DFT results

Cl$_2$Cs$_2$MnO$_6$V$_2$ (Cmm2, orthorhombic) by r2SCAN+U -> electrons per atom (filled shells, Cs 5p) 6.0, band centre from the valence band top (filled shells, Cs 5p) -6.72 eV, electrons per atom (filled shells, Mn 3d) 5.1, band centre from the valence band top (filled shells, Mn 3d) -2.41 eV, electrons per atom (filled shells, V 3d) 2.9, band centre from the valence band top (filled shells, V 3d) -4.14 eV
Al$_3$Ga$_8$In$_3$ (Immm, orthorhombic) by DFT-r2SCAN -> electrons per atom (filled shells, In 5s) 1.3, band centre from the Fermi level (filled shells, In 5s) -4.21 eV, electrons per atom (filled shells, In 5p) 1.5, band centre from the Fermi level (filled shells, In 5p) -4.30 eV, electrons per atom (filled shells, Ga 4s) 1.2, band centre from the Fermi level (filled shells, Ga 4s) -5.84 eV
C28H36N2O4S2 (P-1) by r2SCAN+rVV10 -> electrons per atom (filled shells, C 2p) 2.8, band centre from the valence band top (filled shells, C 2p) -4.77 eV, electrons per atom (filled shells, H 1s) 0.7, band centre from the valence band top (filled shells, H 1s) -4.77 eV, electrons per atom (filled shells, O 2p) 4.6, band centre from the valence band top (filled shells, O 2p) -3.62 eV
AgLa$_3$Ru (Pnma, orthorhombic) by DFT-r2SCAN -> electrons per atom (filled shells, La 5d) 2.1, band centre from the Fermi level (filled shells, La 5d) -1.76 eV, electrons per atom (filled shells, La 4f) 0.2, band centre from the Fermi level (filled shells, La 4f) -1.87 eV, electrons per atom (filled shells, Ru 4d) 7.3, band centre from the Fermi level (filled shells, Ru 4d) -2.34 eV
Ag$_2$Cr$_3$S$_8$Ta (P1, triclinic) by DFT-r2SCAN -> electrons per atom (filled shells, Ag 4d) 9.8, band centre from the valence band top (filled shells, Ag 4d) -3.42 eV, electrons per atom (filled shells, Cr 3d) 4.7, band centre from the valence band top (filled shells, Cr 3d) -2.22 eV, electrons per atom (filled shells, Ta 5d) 3.5, electrons per atom (filled shells, S 3p) 4.6
F$_6$HHg$_2$ (C2/m, monoclinic) by DFT-r2SCAN -> electrons per atom (filled shells, Hg 5d) 9.7, band centre from the Fermi level (filled shells, Hg 5d) -4.68 eV, electrons per atom (filled shells, H 1s) 0.3, band centre from the Fermi level (filled shells, H 1s) -6.42 eV, electrons per atom (filled shells, F 2p) 5.6, band centre from the Fermi level (filled shells, F 2p) -2.79 eV
O$_6$Pd$_3$Rh (Cmmm, orthorhombic) by DFT-r2SCAN -> electrons per atom (filled shells, Pd 4d) 8.2, band centre from the Fermi level (filled shells, Pd 4d) -3.62 eV, electrons per atom (filled shells, Rh 4d) 7.3, band centre from the Fermi level (filled shells, Rh 4d) -2.24 eV, electrons per atom (filled shells, O 2p) 4.8, band centre from the Fermi level (filled shells, O 2p) -4.80 eV
BaMgPdZn2 (Imm2) by DFT-r2SCAN -> electrons per atom (filled shells, Ba 5p) 6.0, band centre from the Fermi level (filled shells, Ba 5p) -13.65 eV, electrons per atom (filled shells, Pd 4d) 9.7, band centre from the Fermi level (filled shells, Pd 4d) -3.00 eV, electrons per atom (filled shells, Zn 3d) 10, band centre from the Fermi level (filled shells, Zn 3d) -7.36 eV
AlCu$_3$Mg$_2$ (P6$_3$/mmc, hexagonal) by DFT-r2SCAN -> electrons per atom (filled shells, Cu 3d) 9.8, band centre from the Fermi level (filled shells, Cu 3d) -3.41 eV, electrons per atom (filled shells, Al 3p) 3.3, band centre from the Fermi level (filled shells, Al 3p) -3.25 eV
F$_7$LaPd (P2$_1$/c, monoclinic) by DFT-r2SCAN -> electrons per atom (filled shells, La 5d) 0.9, band centre from the valence band top (filled shells, La 5d) -2.87 eV, electrons per atom (filled shells, La 4f) 0.2, band centre from the valence band top (filled shells, La 4f) -2.12 eV, electrons per atom (filled shells, Pd 4d) 7.5, band centre from the valence band top (filled shells, Pd 4d) -3.29 eV
MnV3Se6 (R3) by DFT-r2SCAN -> electrons per atom (filled shells, Mn 3d) 5.3, band centre from the Fermi level (filled shells, Mn 3d) -3.57 eV, electrons per atom (filled shells, V 3d) 3.7, band centre from the Fermi level (filled shells, V 3d) -1.79 eV, electrons per atom (filled shells, Se 4p) 4.6, band centre from the Fermi level (filled shells, Se 4p) -3.21 eV
KCm$_2$NbO$_6$ (C2/m, monoclinic) by DFT-r2SCAN -> electrons per atom (filled shells, Nb 4d) 2.6, band centre from the valence band top (filled shells, Nb 4d) -4.69 eV, electrons per atom (filled shells, O 2p) 4.9, band centre from the valence band top (filled shells, O 2p) -3.28 eV
GaO$_6$SbZr (P4$_2$nm, tetragonal) by DFT-r2SCAN -> electrons per atom (filled shells, Sb 5s) 0.7, band centre from the valence band top (filled shells, Sb 5s) -8.23 eV, electrons per atom (filled shells, Sb 5p) 1.1, band centre from the valence band top (filled shells, Sb 5p) -4.81 eV, electrons per atom (filled shells, O 2p) 5.0, band centre from the valence band top (filled shells, O 2p) -2.57 eV
PaPt$_2$Ru (P4/mmm, tetragonal) by DFT-r2SCAN -> electrons per atom (filled shells, Pa 6d) 3.2, band centre from the Fermi level (filled shells, Pa 6d) -3.78 eV, electrons per atom (filled shells, Pa 5f) 1.7, band centre from the Fermi level (filled shells, Pa 5f) -2.25 eV, electrons per atom (filled shells, Ru 4d) 7.2, band centre from the Fermi level (filled shells, Ru 4d) -2.19 eV
Rb3Ce(PO4)2 (P-3m1) by r2SCAN+U -> electrons per atom (filled shells, P 3p) 1.1, band centre from the valence band top (filled shells, P 3p) -6.85 eV, electrons per atom (filled shells, O 2p) 5.0, band centre from the valence band top (filled shells, O 2p) -4.59 eV
CrNi$_2$Si$_3$ (Pmc2$_1$, orthorhombic) by DFT-r2SCAN -> electrons per atom (filled shells, Cr 3d) 5.6, band centre from the Fermi level (filled shells, Cr 3d) -2.22 eV, electrons per atom (filled shells, Ni 3d) 8.9, band centre from the Fermi level (filled shells, Ni 3d) -2.79 eV, electrons per atom (filled shells, Si 3p) 2.8, band centre from the Fermi level (filled shells, Si 3p) -4.46 eV